DFT results

We ran WC on the (110) surface of LiZrPtGa (F-43m) (8.9 Å film) and found that its electron work function is 3.14 eV.
We ran PBEsol on ordered BaTa0.5Nb0.5O3 (No. 225) and found that its atomic volume is 13.6 A^3/atom.
We ran HSE06 on the neutral point defect Sn_Si (site 1 of 2) in ordered Sn0.6Si0.4 (No. 74) (Sn-rich limit, 30-atom supercell) (remark: doubtful: it includes the strain energy of another functional's geometry) and found that its E_f is 0.08 eV.
We ran PBEsol on a (110) slab of Zn4Ca5Ge (ca. 10 Å thick, in the ordered crystal's own setting, outermost Ca sites occupied by Sr) and found that its density of states N(E) averaged over approximately E_F ± 0.2 eV is 0.815 states/eV per atom.